DFT results

Task: estimate the DFT (r2SCAN) result for orthorhombic Ni₅Ge in Cmme.
Answer: volume 10.9 Å³ per atom

Q: What does hybrid DFT (HSE06) give for PrPO4 in P21/c (remark: 4f levels left out)?
A: The calculated least direct gap is 7.57 eV and the calculated band gap with spin-orbit coupling is 7.48 eV.

Task: estimate the DFT (r2SCAN) result for the (100) surface plane of defect chalcopyrite zinc gallium sulfide in I-4.
Answer: surface energy 0.62 J/m²

Q: What does DFT (r2SCAN) give for tetragonal CaMg₈ in I4/mmm?
A: The calculated band gap is 0.00 eV.

Task: estimate the hybrid DFT (HSE06) result for ZnInAsSe in R3m.
Answer: calculated least direct gap 1.03 eV

Q: What does r2SCAN+U give for monoclinic RuW₇Si₁₆O₄₈ in C2?
A: The density is 4.93 g/cm³ and the energy above competing phases is 121 meV/atom.

Task: estimate the derived from a search for surface states (r2SCAN) result for LiNbO3-type zinc metatitanate (remark: a learned potential puts a cut that couldn't be used 0.18 J/m² lower).
Answer: share of the crystal's semilocal gap that the face keeps 85 %

Task: estimate the the study of a defect (r2SCAN, against HSE06's band edges) result for an O interstitial defect in tetragonal AgCuCdGeSe₄ in I-4.
Answer: defect's formation energy in mid-gap, under the growth that favours it 2.18 eV and interstitial's formation energy in mid-gap, from its element -0.55 eV